InGaAl4Se6 (Cm), +3.38% shear strain between [010] and [001] | HSE06+D3 | theoretical smallest direct gap 2.514 eV | energy relative to the unstrained cell 0.793 meV/atom | shear stress 0.289 GPa